First-principles data

Compound & Symmetry & Functional & Elastic constant C44 [GPa] & Poisson's ratio (Hill average) & Vickers hardness (empirical estimate) [GPa] & Longitudinal speed of sound in a polycrystal [km/s] & Transverse speed of sound in a polycrystal [km/s] & Elastic Debye temperature [K] \\
\hline
Ga4Al2PAs5 & P3m1 & GFN1-xTB (tight binding) & 23.09 & 0.288 & 4.533 & 4.760 & 2.595 & 303.4 \\
Ga₄PAsSb₂ & R3m & SevenNet-l3i5 (machine-learned potential) & 22.19 & 0.287 & 3.745 & 4.028 & 2.203 & 248.4 \\